Computed values

We ran PET-OMat-S (machine-learned potential) on Cu3FeSi6N6 (P-31m, No. 162) and found that its lowest optical phonon frequency at Γ (imaginary shown as negative) is -118.5 cm^-1.

When BaAg4Sb2 (R-3m) is calculated with OFR2, the ΔEf is -0.4 eV per atom.

We ran LDA on GaZn2Sc3 (P-3m1, No. 164) ((0001)-plane biaxial strain: +0.8%) and found that its electronic density of states near the Fermi level (within about 0.2 eV) is 0.837 states/eV per atom.

We ran optB86b-vdW on VZrSb (I4/mmm, No. 139) and found that its average volume per atom is 19 Å³ per atom.

We ran MACE-MPA-0 (machine-learned potential) on Cu2V (Cmcm, No. 63) and found that its ΔEf is 0.1 eV per atom.

We ran r2SCAN on Rh5Ti (Cmmm, No. 65) (ε = +2% along [001], all other strain components zero) (remark: without LO-TO splitting) and found that its highest Γ-point phonon frequency is 249 cm^-1.

When HfTiZr4N6 (P3m1, No. 156) is calculated with SevenNet-0 (machine-learned potential), the K0 is 266 GPa.

We ran SCAN+rVV10 on CuW (Pmmn, No. 59) (remark: doubtful: it includes the strain energy of another functional's geometry) and found that its ΔEf is 0.4 eV per atom.

When TaLi3S4 (P-43m, No. 215) is calculated with rMGGAC, the calculated bandgap energy is 3.9 eV.

When K4Au4SeS3 (Pm) is calculated with r2SCAN+SOC, the energy relative to the composition-weighted average of KAuS and KAuSe in their Pnma forms is 1.302 meV/atom.

When α-Ti (P63/mmc) (-1% uniaxial strain along [0001]) is calculated with HISS, the calculated bandgap energy is 0.0 eV. Experiment gives unstrained Ti (P63/mmc) a band gap of 0 eV (a metal, no gap).

When ordered Hf0.5Ti0.5SeTe (P3m1, No. 156) ((0001)-plane biaxial strain: +1%) is calculated with rVV10 (remark: without LO-TO splitting), the highest Γ-point phonon frequency is 257 cm^-1.

When Au3Ag3Sn2 (P-6m2) is calculated with TM, the average volume per atom is 18 Å³ per atom.

We ran PBEsol on HSE06 bands + spin-orbit coupling on 2H-molybdenum(IV) telluride and found that its mean mobility of electrons over crystal directions at 300 K is 160.6 cm² V⁻¹ s⁻¹, its μe in the basal plane at 300 K is 154.4 cm² V⁻¹ s⁻¹, its μe along c at 300 K is 172.9 cm² V⁻¹ s⁻¹, its electron mobility parallel to the applied stress at 300 K is 154.4 cm² V⁻¹ s⁻¹, its μn (⊥ stress, avg., 300 K) is 163.7 cm² V⁻¹ s⁻¹ and its direction-averaged hole drift mobility at 300 K is 107.2 cm² V⁻¹ s⁻¹.

We ran HSE06+BSE on Zn2SrF6 (C2/m, No. 12) ((001)-plane biaxial strain: +2.4%) and found that its electron–hole binding energy of the lowest direct excitonic state is 1.921 eV, its energy of the lowest optically active exciton is 5.518 eV and its BSE refractive index at 589 nm is 1.524.

When InRb2CsI6 (R3, No. 146) is calculated with evGW@r2SCAN, the calculated bandgap energy is 4.6 eV.

When Ag5Ba (F-43m, No. 216) is calculated with HSE06, the ΔEf is -0.1 eV per atom.

When NaIrTe2 (P-3m1) is calculated with HSE06, the Debye temperature from elastic constants is 220.3 K.

When TaNbMo2 (P4/mmm) is calculated with PBEsol, the K0 is 240 GPa.

We ran LDA on Al4N3P (P-43m) and found that its calculated bandgap energy is 0.0 eV.

We ran PET-OMAD-S (machine-learned potential) on InHg2AgTe4 (I-42m, No. 121) and found that its average volume per atom is 34 Å³ per atom.

We ran PBEsol on ScCuGeS4 (I-4, No. 82) and found that its εs is 10.

When ordered Sn0.5Si0.5HfO4 (Cmmm, No. 65) (cell parameters taken from SnGe2SiO8) is calculated with HSE06, the calculated direct band gap is 4.181 eV.

When YTaB4 (P6/mmm) is calculated with r2SCAN, the electronic density of states near the Fermi level (within about 0.2 eV) is 0.145 states/eV per atom, the Drude plasma energy ħω_p averaged over directions is 4.668 eV, the ħω_p,ab is 5.063 eV, the ωp ∥ c is 3.754 eV, the ρ0λ averaged over transport directions is 18.25 10⁻¹⁶ Ω m² and the ρ0λ within the basal plane is 15.59 10⁻¹⁶ Ω m².

When HgAg2GeS4 (I-42m, No. 121) ((001)-plane biaxial strain: -2%) is calculated with PBEsol (remark: without LO-TO splitting), the highest Γ-point phonon frequency is 374 cm^-1.

We ran PBEsol+SOC on Ca2CrO4 (I4/mmm) and found that its magnetic moment is 0.3 Bohr magnetons per atom.

When CdKSbI5Br (P1, No. 1) is calculated with r2SCAN, the average volume per atom is 43 Å³ per atom.

When ordered SrRu2SiAs0.5P0.5 (Amm2, No. 38) is calculated with HSE06, the electronic density of states near the Fermi level (within about 0.2 eV) is 0.347 states/eV per atom.

When ordered GeS0.5Se1.5 (Cm, No. 8) is calculated with r2SCAN+D3(BJ), the ΔEf is -0.3 eV per atom.

We ran LDA on fluorite-type silicon(IV) oxide (Fm-3m, No. 225) and found that its ΔEf is -2.1 eV per atom. In experiments on SiO2 (α-quartz, P3221), the formation enthalpy is -910.7 kJ/mol (298 K).

We ran r2SCAN+D3(BJ) on ordered Cd0.5Zn0.5Sn0.5Ge0.5O2 (Pm, No. 6) (remark: doubtful) and found that its εs is 19.

We ran B3LYP on AuO2F6 (P-1) and found that its largest local magnetic moment (spin contribution) is 0.328 Bohr magnetons.